| Compound | Symmetry | Case | Theory | Remark | Result |
|---|---|---|---|---|---|
| F-loss channel forming Fe(CO)2⁻ in DEA to gaseous FeF(CO)2 | - | - | r²SCAN-D4//ωB97X-D3(BJ) | not checked against measurements; a ground state's spin is unsure | thermochemical threshold energy at 0 K 4.03 eV |
| Cu | Fm-3m | randomly placed Si atoms on Cu sites, 2.9 per 100 lattice sites | PBEsol | - | root-mean-square displacement of the atoms from their lattice sites 0.02 Å; largest principal strain against the perfect crystal at equal volume (in any cell, uncertain by up to 2 points) 0.4 % |